Calculated properties

* Si–O bond cleavage by aqueous H₂F₃⁻ in the low-k organosilicate cluster model Si(CH₃)₂(OH)-OSi(OH)₃, plus 3 explicit H2O, etchant conc. 1 M, proceeding associatively: LC-ωPBE-D3(BJ)/SMD//B3LYP-D4 (remark: this method missed its lab check) G(reactant complex) − G(separated reactants) at 25 °C 2.0 kJ/mol, relative Gibbs energy of TS1 (Si-F bond forming and H transfer, 25 °C, separated reactants taken as zero) 74.5 kJ/mol, ΔG_IM relative to the sum of the isolated reactants (adduct intermediate, T = 25 °C) 70.6 kJ/mol, relative free energy of TS2 at 25 °C (Si-O cleavage, separated reactants taken as zero) 74.8 kJ/mol, ΔG of the product complex vs. separated reactants (25 °C) 4.8 kJ/mol
* water-induced Si–O bond rupture in a low-κ organosilicate modeled as a Si(CH₃)(OH)₂-OSiH₃ cluster in aqueous solution, with 1 more explicit water, in pure H2O, direct path bypassing any adduct: PBE0-D3(BJ)/SMD//B3LYP-D4 (remark: this method missed its lab check) G(reactant complex) − G(separated reactants) at 25 °C 9.1 kJ/mol, ΔG(separated reactants → TS, 25 °C) for concerted Si–O bond formation and cleavage with 2 H transfers 124.2 kJ/mol, ΔG of the product complex vs. separated reactants (25 °C) 24.6 kJ/mol
* aqueous cleavage of the Ge-Si bond of Ge(OH)-Si at a corner of a ten-atom cage cut from silicon and capped with H, as on a (111) face, with Si elsewhere (a cluster model of SiGe) by water, 3 additional explicit water molecules, pure water, direct pathway without an adduct: LC-ωPBE-D3(BJ)/SMD//B3LYP-D4 (remark: this method missed its lab check) G(reactant complex) − G(separated reactants) at 25 °C 11.4 kJ/mol, activation free energy with respect to the isolated reactants at 25 °C (Ge–Si scission with Ge–O formation and H transfer) 165.3 kJ/mol, ΔG of the product complex vs. separated reactants (25 °C) 23.7 kJ/mol
* reaction of H₃O⁺(aq) with the SnO₂ model cluster SnF₃-OSn(OH)₃ that hydrolyzes the Sn–O bond, hydrolytic pathway, 1 M etchant, 3 added explicit waters: ωB97M-V/SMD//B3LYP-D4 (remark: this method missed its lab check; includes the metal's uptake of water; the metal may hold too few waters; forms with a further bridge, which can be much lower, were left out) G(reactant complex) − G(separated reactants) at 25 °C -154.0 kJ/mol, Gibbs free energy of the TS relative to separated reactants, Sn-O cleavage with H transfer, at 25 °C -88.6 kJ/mol, ΔG of the product complex vs. separated reactants (25 °C) -121.1 kJ/mol
* aqueous W–N bond cleavage by H₂O₂ (O–O bond intact) in the WO₂(OH)-NHWO₂OH cluster model of an oxidized tungsten nitride surface, pathway with the entering group first bound to the metal, at 1 M etchant with 3 more explicit waters: PBE0-D3(BJ)/SMD//B3LYP-D4 (remark: this method missed its lab check; includes the metal's uptake of water; the metal may hold too few waters; forms with a further bridge, which can be much lower, were left out) G(reactant complex) − G(separated reactants) at 25 °C -25.1 kJ/mol, Gibbs energy of activation Δ‡G for TS1 measured from the isolated reactants (formation of the W-O bond, 25 °C) -16.3 kJ/mol, ΔG(INT) relative to isolated reactants (bond unbroken, new metal-bound group other than H₂O, T = 25 °C) -23.3 kJ/mol, relative free energy of TS2 at 25 °C (W-N cleavage, separated reactants taken as zero) -6.5 kJ/mol, ΔG of the product complex vs. separated reactants (25 °C) -112.9 kJ/mol
* the aqueous cleavage of the In-O bond of In(OH)2(H2O)-OIn(OH)2(H2O) (a cluster model of In2O3) by oxalic acid, 3 further explicit waters, etchant at 1 mol/L, a path on which the metal first binds the new group: PBE0-D3(BJ)/SMD//B3LYP-D4 (remark: this method missed its lab check; includes the metal's uptake of water; the metal may hold too few waters; forms with a further bridge, which can be much lower, were left out) G(reactant complex) − G(separated reactants) at 25 °C -101.5 kJ/mol, Gibbs energy of activation Δ‡G for TS1 measured from the isolated reactants (formation of the In-O bond, 25 °C) -73.7 kJ/mol, G(TS2) − ΣG(isolated reactants) for the In–O bond-forming step at 25 °C -92.0 kJ/mol
* Si-N bond scission by aqueous HF in SiF₃-NHSiH₃ (a model cluster for Si3N4), plus 6 explicit H2O, etchant conc. 1 M, proceeding associatively: r²SCAN-D4/SMD//B3LYP-D4 (remark: this method missed its lab check) G(reactant complex) − G(separated reactants) at 25 °C 27.8 kJ/mol, relative Gibbs energy of TS1 (Si-F bond forming and H transfer, 25 °C, separated reactants taken as zero) 29.9 kJ/mol, G_rel of the 1st intermediate (adduct, T = 25 °C, referenced to separated reactants) -16.7 kJ/mol, free energy of the hydrogen-transfer transition state TS2 with respect to the isolated reactants at 25 °C -8.3 kJ/mol, ΔG of the second intermediate vs. separated reactants (adduct, 25 °C) -20.6 kJ/mol, ΔG‡ for Si-O bond formation via TS3 measured from the separated reactants at 25 °C -0.3 kJ/mol
* neutral aqueous hydrolysis of In(OH)F(H₂O)–OIn(OH)₂(H₂O) (a cluster mimicking In₂O₃) at the In–O bond, microsolvated by 3 additional waters, hydrolysis in pure water: PBE0-D3(BJ)/SMD//B3LYP-D4 (remark: this method missed its lab check; includes the metal's uptake of water; the metal may hold too few waters; forms with a further bridge, which can be much lower, were left out) G(reactant complex) − G(separated reactants) at 25 °C -49.0 kJ/mol, transition-state Gibbs energy with respect to the separated reactants (In–O scission, 25 °C) -19.6 kJ/mol, ΔG of the product complex vs. separated reactants (25 °C) -20.2 kJ/mol
* the aqueous cleavage of the Si-O bond of SiF3-OPO(OH)2 (a cluster model of phosphosilicate glass) by HF2⁻, 3 further explicit waters, etchant at 1 mol/L, associative path: LC-ωPBE-D3(BJ)/SMD//B3LYP-D4 (remark: this method missed its lab check) G(reactant complex) − G(separated reactants) at 25 °C -18.0 kJ/mol
* aqueous Ge(OH)₃-OSiH₃ + H₃PO₄ reaction (Ge–O cleavage, SiGe oxide cluster model), plus 4 explicit H2O, etchant conc. 1 M, proceeding associatively: ωB97M-V/C-PCM//B3LYP-D4 (remark: this method missed its lab check) G(reactant complex) − G(separated reactants) at 25 °C 33.3 kJ/mol, Gibbs energy of activation Δ‡G for TS1 measured from the isolated reactants (formation of the Ge-O bond, 25 °C) 41.9 kJ/mol, G_rel of the 1st intermediate (adduct, T = 25 °C, referenced to separated reactants) 20.6 kJ/mol, free energy of the hydrogen-transfer transition state TS2 with respect to the isolated reactants at 25 °C 44.6 kJ/mol, ΔG of the second intermediate vs. separated reactants (adduct, 25 °C) 42.9 kJ/mol, G(TS3, Ge-O breaking) − ΣG(isolated reactants) at 25 °C 52.2 kJ/mol
* aqueous cleavage of the Si-Ge bond of SiH2-Ge on an edge of a ten-atom cage cut from silicon and capped with H, as on a (100) face, with Si elsewhere (a cluster model of SiGe) by water, 3 additional explicit water molecules, pure water, direct pathway without an adduct: PBE0-D3(BJ)/SMD//B3LYP-D4 (remark: this method missed its lab check) G(reactant complex) − G(separated reactants) at 25 °C 17.0 kJ/mol, Gibbs energy of the first transition state relative to the separated reactants (Si-O forms, Si-Ge breaks and 2 H transfers, 25 °C) 94.4 kJ/mol, ΔG(INT) relative to isolated reactants (bond cleaved, new group on central atom, T = 25 °C) 84.3 kJ/mol, relative Gibbs energy of TS2 (2 H transfers, 25 °C, separated reactants = 0) 90.3 kJ/mol, ΔG of the product complex vs. separated reactants (25 °C) 3.6 kJ/mol
* Si-O scission by OH⁻(aq) in SiF₃-OTi(OH)₃ (Ti silicate cluster), plus 3 explicit H2O, etchant conc. 1 M, proceeding associatively: r²SCAN-D4/SMD//B3LYP-D4 (remark: this method missed its lab check; includes the metal's uptake of water; the metal may hold too few waters; forms with a further bridge, which can be much lower, were left out) G(reactant complex) − G(separated reactants) at 25 °C -47.8 kJ/mol, relative Gibbs energy of TS1 (Si-O bond forming and H transfer, 25 °C, separated reactants taken as zero) -33.0 kJ/mol, G_rel of the 1st intermediate (adduct, T = 25 °C, referenced to separated reactants) -70.0 kJ/mol, G(TS2) − ΣG(isolated reactants) for the Si–O bond-forming step at 25 °C -36.8 kJ/mol, ΔG of the second intermediate vs. separated reactants (adduct, 25 °C) -42.5 kJ/mol, ΔG(INT3, adduct) vs. separated reactants at 25 °C -43.5 kJ/mol
* oxidation of SiH₂(OH)-SiH₃ (a cluster analogue of silicon) at its Si-Si linkage by H₂O₂ plus HF in aqueous media, microsolvated by 3 additional waters, 1 M etchant with its components preassociated, oxidation via a stepwise route: DLPNO-CCSD(T)/CBS//B3LYP-D4 plus ωB97M-V/SMD solvation (remark: this method missed its lab check) G(reactant complex) − G(separated reactants) at 25 °C 20.8 kJ/mol, first transition-state Gibbs energy referenced to infinitely separated reactants (silicon–oxygen bond formation and 5 hydrogen transfers, 25 °C) 79.3 kJ/mol, ΔG_IM relative to the sum of the isolated reactants (adduct intermediate, T = 25 °C) 45.9 kJ/mol, Gibbs free energy of TS2 (Si–O bond formation, Si–Si and O–O bond cleavage, 2 H transfers) relative to the separated reactants at 25 °C 101.8 kJ/mol, ΔG of the product complex vs. separated reactants (25 °C) -519.6 kJ/mol
* aqueous Si-Br bond hydrolysis in the halogen-etched Si model cluster Si(SiH₃)₃-Br, cluster-continuum, 1 added explicit waters, pure H2O, addition–elimination via an adduct: r²SCAN-D4/SMD//B3LYP-D4 (remark: this method missed its lab check) G(reactant complex) − G(separated reactants) at 25 °C 25.1 kJ/mol, Gibbs energy of activation Δ‡G for TS1 measured from the isolated reactants (formation of the Si-O bond, 25 °C) 26.8 kJ/mol, ΔG_IM relative to the sum of the isolated reactants (adduct intermediate, T = 25 °C) 24.5 kJ/mol, ΔG of the product complex vs. separated reactants (25 °C) 19.2 kJ/mol
* SiH₃-SiH₃/HF₂⁻ etch reaction (silicon cluster model, Si-Si bond breaking, aqueous), plus 4 explicit H2O, etchant conc. 1 M, proceeding associatively: r²SCAN-D4/SMD//B3LYP-D4 (remark: this method missed its lab check) G(reactant complex) − G(separated reactants) at 25 °C 27.3 kJ/mol, Gibbs energy of activation Δ‡G for TS1 measured from the isolated reactants (formation of the Si-F bond, 25 °C) 68.8 kJ/mol, G_rel of the 1st intermediate (adduct, T = 25 °C, referenced to separated reactants) 57.8 kJ/mol, G_rel of intermediate 2 after bond scission and attachment of a new group to the center (25 °C, reference: separated reactants) 90.4 kJ/mol, relative free energy of TS3 (2 H transfers, 25 °C, isolated reactants = 0) 93.4 kJ/mol, ΔG of the product complex vs. separated reactants (25 °C) -61.2 kJ/mol
* the aqueous cleavage of the Ti-O bond of Ti(OH)3-OTi(OH)3 (a cluster model of TiO2) by F⁻, 6 further explicit waters, etchant at 1 mol/L, a path on which the metal first binds the new group: r²SCAN-D4/SMD//B3LYP-D4 (remark: this method missed its lab check; includes the metal's uptake of water; the metal may hold too few waters; forms with a further bridge, which can be much lower, were left out) G(reactant complex) − G(separated reactants) at 25 °C -7.1 kJ/mol, Gibbs energy of activation Δ‡G for TS1 measured from the isolated reactants (formation of the Ti-F bond, 25 °C) -6.0 kJ/mol, ΔG(INT) relative to isolated reactants (bond unbroken, new metal-bound group other than H₂O, T = 25 °C) -35.7 kJ/mol, relative free energy of TS2 at 25 °C (Ti-O cleavage, separated reactants taken as zero) 8.1 kJ/mol, ΔG of the product complex vs. separated reactants (25 °C) -5.7 kJ/mol
* HF-assisted hydrolysis of the Si–O bond in Si(OH)₃-OH in water, plus 3 explicit H2O, etchant conc. 1 M, proceeding associatively: ωB97M-V/C-PCM//B3LYP-D4 (remark: this method missed its lab check) G(reactant complex) − G(separated reactants) at 25 °C 19.2 kJ/mol, Gibbs energy of activation Δ‡G for TS1 measured from the isolated reactants (formation of the Si-O bond, 25 °C) 64.8 kJ/mol, G_rel of the 1st intermediate (adduct, T = 25 °C, referenced to separated reactants) 65.2 kJ/mol, ΔG of the second intermediate vs. separated reactants (adduct, 25 °C) 85.7 kJ/mol, ΔG(INT3, adduct) vs. separated reactants at 25 °C 64.8 kJ/mol, ΔG of the product complex vs. separated reactants (25 °C) 22.0 kJ/mol
* the aqueous cleavage of the Si-N bond of Si(OH)3-NHSi(OH)3 (a cluster model of silicon nitride) by H2F3⁻, 3 further explicit waters, etchant at 1 mol/L, associative path: LC-ωPBE-D3(BJ)/SMD//B3LYP-D4 (remark: this method missed its lab check) G(reactant complex) − G(separated reactants) at 25 °C 9.6 kJ/mol, relative Gibbs energy of TS1 (Si-F bond forming and H transfer, 25 °C, separated reactants taken as zero) 44.8 kJ/mol, ΔG_IM relative to the sum of the isolated reactants (adduct intermediate, T = 25 °C) -11.4 kJ/mol, ΔG(TS2, Si–N cleavage + H transfer) vs. separated reactants at 25 °C 12.2 kJ/mol, ΔG of the product complex vs. separated reactants (25 °C) -47.2 kJ/mol
* Ga–O bond cleavage in GaCl₂(H₂O)-OGa(OH)₂(H₂O) (a cluster model of Ga₂O₃) by H₃PO₄ in aqueous solution, pathway with the entering group first bound to the metal, at 1 M etchant with 3 more explicit waters: LC-ωPBE-D3(BJ)/SMD//B3LYP-D4 (remark: this method missed its lab check; includes the metal's uptake of water; the metal may hold too few waters; forms with a further bridge, which can be much lower, were left out) G(reactant complex) − G(separated reactants) at 25 °C -9.8 kJ/mol, Gibbs energy of activation Δ‡G for TS1 measured from the isolated reactants (formation of the Ga-O bond, 25 °C) 9.5 kJ/mol, relative free energy of TS2 at 25 °C (Ga-O cleavage, separated reactants taken as zero) 5.1 kJ/mol, ΔG of the product complex vs. separated reactants (25 °C) -24.3 kJ/mol
* aqueous cleavage of the Si-O bond of Si(OH)2-O in the ring Si(OH)2O(SiH2O)3 (a cluster model of SiO2) by HF with H3PO4, 1 M pre-complexed etchant, +3 explicit H2O, associative route: PBE0-D3(BJ)/SMD//B3LYP-D4 (remark: this method missed its lab check) G(reactant complex) − G(separated reactants) at 25 °C 13.8 kJ/mol, relative Gibbs energy of TS1 (Si-F bond forming and H transfer, 25 °C, separated reactants taken as zero) 59.9 kJ/mol, ΔG_IM relative to the sum of the isolated reactants (adduct intermediate, T = 25 °C) 44.4 kJ/mol, ΔG of the product complex vs. separated reactants (25 °C) 7.5 kJ/mol
* Al–N bond cleavage in Al(NH₂)₂(NH₃)-NHAl(NH₂)₂(NH₃) (a cluster model of AlN) by H₃PO₄ in aqueous solution, pathway with the entering group first bound to the metal, at 1 M etchant with 3 more explicit waters: PBE0-D3(BJ)/SMD//B3LYP-D4 (remark: this method missed its lab check; includes the metal's uptake of water; the metal may hold too few waters; forms with a further bridge, which can be much lower, were left out) G(reactant complex) − G(separated reactants) at 25 °C -334.2 kJ/mol, Gibbs energy of activation Δ‡G for TS1 measured from the isolated reactants (formation of the Al-O bond, 25 °C) -316.2 kJ/mol, ΔG(INT) relative to isolated reactants (bond unbroken, new metal-bound group other than H₂O, T = 25 °C) -373.5 kJ/mol, relative free energy of TS2 at 25 °C (Al-N cleavage, separated reactants taken as zero) -322.8 kJ/mol, ΔG of the product complex vs. separated reactants (25 °C) -412.1 kJ/mol
* OH⁻ attack on a Ge(OH)-OGeOH cluster representing GeO with Ge–O bond rupture in aqueous medium, plus 3 explicit H2O, etchant conc. 1 M, proceeding associatively: ωB97M-V/SMD//B3LYP-D4 (remark: this method missed its lab check) G(reactant complex) − G(separated reactants) at 25 °C 18.9 kJ/mol, relative Gibbs energy of TS1 (Ge-O bond forming and H transfer, 25 °C, separated reactants taken as zero) 18.9 kJ/mol, G_rel of the 1st intermediate (adduct, T = 25 °C, referenced to separated reactants) -50.2 kJ/mol, relative Gibbs energy of TS2 (2 H transfers, 25 °C, separated reactants = 0) 7.4 kJ/mol, ΔG of the second intermediate vs. separated reactants (adduct, 25 °C) -8.1 kJ/mol, G(TS3, Ge-O breaking) − ΣG(isolated reactants) at 25 °C 22.7 kJ/mol
* the aqueous cleavage of the Si-O bond of SiF3-OSn(OH)3 (a cluster model of a silicate of Sn) by HF with H3O⁺, 3 further explicit waters, etchant at 1 mol/L, its parts already together, associative path: PBE0-D3(BJ)/SMD//B3LYP-D4 (remark: this method missed its lab check; includes the metal's uptake of water; the metal may hold too few waters; forms with a further bridge, which can be much lower, were left out) G(reactant complex) − G(separated reactants) at 25 °C -49.2 kJ/mol, relative Gibbs energy of TS1 (Si-F bond forming and H transfer, 25 °C, separated reactants taken as zero) -23.5 kJ/mol, G_rel of the 1st intermediate (adduct, T = 25 °C, referenced to separated reactants) -46.7 kJ/mol, free energy of the hydrogen-transfer transition state TS2 with respect to the isolated reactants at 25 °C -26.8 kJ/mol, ΔG of the second intermediate vs. separated reactants (adduct, 25 °C) -37.0 kJ/mol, ΔG‡ for Si-O bond formation via TS3 measured from the separated reactants at 25 °C -25.4 kJ/mol
* neutral aqueous hydrolysis of Si(OH)₂F–OSiH₃ (a cluster mimicking SiO₂) at the Si–O bond, model with 4 extra explicit waters, reacting associatively in pure water: ωB97M-V/SMD//B3LYP-D4 (remark: this method missed its lab check) G(reactant complex) − G(separated reactants) at 25 °C 10.4 kJ/mol, Gibbs energy of activation Δ‡G for TS1 measured from the isolated reactants (formation of the Si-O bond, 25 °C) 40.1 kJ/mol, G_rel of the 1st intermediate (adduct, T = 25 °C, referenced to separated reactants) 30.7 kJ/mol, ΔG of the second intermediate vs. separated reactants (adduct, 25 °C) 49.8 kJ/mol, free energy of the H-transfer transition state TS3 relative to the isolated reactants at 25 °C 55.4 kJ/mol, ΔG(INT3, adduct) vs. separated reactants at 25 °C 51.2 kJ/mol
* wet-etch step in which aqueous HF₂⁻ and NH₄⁺ together break the Si-O bond of the SiO₂ model Si(OSiH₃)(OH)F-OSiH₃, 1 M pre-complexed etchant, +3 explicit H2O, associative route: ωB97M-V/SMD//B3LYP-D4 (remark: this method missed its lab check) G(reactant complex) − G(separated reactants) at 25 °C 29.4 kJ/mol, G_rel of the 1st intermediate (adduct, T = 25 °C, referenced to separated reactants) 16.3 kJ/mol, ΔG of the second intermediate vs. separated reactants (adduct, 25 °C) 29.5 kJ/mol, G(TS3, Si-O breaking) − ΣG(isolated reactants) at 25 °C 40.9 kJ/mol, ΔG of the product complex vs. separated reactants (25 °C) 0.3 kJ/mol
* Si–C bond scission in Si(OH)₂F–CH₃ (low-k SiCOH cluster model) by HF together with H₃O⁺ in water, 1 M pre-complexed etchant, +3 explicit H2O, associative route: PBE0-D3(BJ)/SMD//B3LYP-D4 (remark: this method missed its lab check) G(reactant complex) − G(separated reactants) at 25 °C 20.4 kJ/mol, relative Gibbs energy of TS1 (Si-F bond forming and H transfer, 25 °C, separated reactants taken as zero) 61.7 kJ/mol, ΔG_IM relative to the sum of the isolated reactants (adduct intermediate, T = 25 °C) 45.2 kJ/mol, Gibbs energy at 25 °C of the second transition state, where the Si–C bond is cleaved and hydrogen is transferred, referenced to infinitely separated reactants 149.6 kJ/mol, ΔG of the product complex vs. separated reactants (25 °C) -69.8 kJ/mol
* the aqueous cleavage of the Si-C bond of Si(OSiH3)(OH)2-CH3 (a cluster model of a low-k organosilicate) by F⁻ with NH4⁺, 3 further explicit waters, etchant at 1 mol/L, its parts already together, associative path: ωB97M-V/C-PCM//B3LYP-D4 (remark: this method missed its lab check) G(reactant complex) − G(separated reactants) at 25 °C 17.9 kJ/mol, Gibbs energy of activation Δ‡G for TS1 measured from the isolated reactants (formation of the Si-F bond, 25 °C) 51.2 kJ/mol, ΔG_IM relative to the sum of the isolated reactants (adduct intermediate, T = 25 °C) 36.7 kJ/mol, Gibbs energy at 25 °C of the second transition state, where the Si–C bond is cleaved and hydrogen is transferred, referenced to infinitely separated reactants 163.5 kJ/mol, ΔG of the product complex vs. separated reactants (25 °C) -67.8 kJ/mol
* aqueous F⁻-assisted H₂O₂ oxidation of the Si-Si bond of SiH₂(OH)-SiH₃, a cluster model for silicon, microsolvated by 3 additional waters, 1 M etchant with its components preassociated, oxidation via a stepwise route: ωB97M-V/SMD//B3LYP-D4 (remark: this method missed its lab check) G(reactant complex) − G(separated reactants) at 25 °C 11.9 kJ/mol, G_rel of the 1st intermediate (adduct, T = 25 °C, referenced to separated reactants) 40.2 kJ/mol, relative Gibbs energy of TS2 (2 H transfers, 25 °C, separated reactants = 0) 49.6 kJ/mol, ΔG of the second intermediate vs. separated reactants (adduct, 25 °C) 36.4 kJ/mol, third-transition-state Gibbs energy measured from the separated reactants, for formation of the Si-O bond, breaking of the Si-Si and O-O bonds and transfer of H, 25 °C 62.0 kJ/mol, ΔG of the product complex vs. separated reactants (25 °C) -523.0 kJ/mol
* the aqueous cleavage of the Si-H bond of Si-H at a corner of a ten-atom cage cut from silicon and capped with H, as on a (111) face (a cluster model of silicon) by HF with H3O⁺, 3 further explicit waters, etchant at 1 mol/L, its parts already together, direct path with no adduct: r²SCAN-D4/SMD//B3LYP-D4 (remark: this method missed its lab check) G(reactant complex) − G(separated reactants) at 25 °C 33.4 kJ/mol, activation free energy ΔG‡ for Si–H scission with Si–F bond formation and H transfer at 25 °C (referenced to infinitely separated reactants) 129.7 kJ/mol, ΔG of the product complex vs. separated reactants (25 °C) -25.0 kJ/mol
* Si-O bond scission of the OSG cluster model Si(CH₃)₂(OH)-OSiH₃ by aqueous HO₂⁻ (the HO₂⁻ O-O bond preserved), plus 3 explicit H2O, etchant conc. 1 M, proceeding associatively: PBE0-D3(BJ)/SMD//B3LYP-D4 (remark: this method missed its lab check) G(reactant complex) − G(separated reactants) at 25 °C -6.8 kJ/mol, Gibbs energy of activation Δ‡G for TS1 measured from the isolated reactants (formation of the Si-O bond, 25 °C) 47.0 kJ/mol, ΔG_IM relative to the sum of the isolated reactants (adduct intermediate, T = 25 °C) 40.8 kJ/mol, relative free energy of TS2 at 25 °C (Si-O cleavage, separated reactants taken as zero) 60.0 kJ/mol, ΔG of the product complex vs. separated reactants (25 °C) 4.9 kJ/mol
* the aqueous cleavage of the Zn-Se bond of Zn(OH)(H2O)2-SeH (a cluster model of ZnSe) by acid hydrolysis with H3O⁺, 3 further explicit waters, etchant at 1 mol/L, hydrolysis: r²SCAN-D4/SMD//B3LYP-D4 (remark: this method missed its lab check; includes the metal's uptake of water; the metal may hold too few waters) G(reactant complex) − G(separated reactants) at 25 °C -45.3 kJ/mol, transition-state Gibbs energy with respect to the separated reactants (Zn–Se scission, 25 °C) 2.4 kJ/mol, ΔG of the product complex vs. separated reactants (25 °C) -17.6 kJ/mol
* Si–O bond-breaking reaction of HF with the zirconium silicate cluster SiF₃-OZr(OH)₃ in water, plus 3 explicit H2O, etchant conc. 1 M, proceeding associatively: LC-ωPBE-D3(BJ)/SMD//B3LYP-D4 (remark: this method missed its lab check; includes the metal's uptake of water; the metal may hold too few waters; forms with a further bridge, which can be much lower, were left out) G(reactant complex) − G(separated reactants) at 25 °C -43.3 kJ/mol, Gibbs energy of activation Δ‡G for TS1 measured from the isolated reactants (formation of the Si-F bond, 25 °C) -28.1 kJ/mol, G_rel of the 1st intermediate (adduct, T = 25 °C, referenced to separated reactants) -55.5 kJ/mol, relative Gibbs energy of TS2 (2 H transfers, 25 °C, separated reactants = 0) -14.4 kJ/mol, ΔG of the second intermediate vs. separated reactants (adduct, 25 °C) -37.0 kJ/mol, ΔG‡ for Si-O bond formation via TS3 measured from the separated reactants at 25 °C -23.0 kJ/mol